Simulation summary

Formula	Method	Long-wavelength refractive index from DMFT
tetragonal PbVO₃	r²SCAN+DMFT at 600 K with no U on the anions, paramagnetic, at long wavelengths	2.607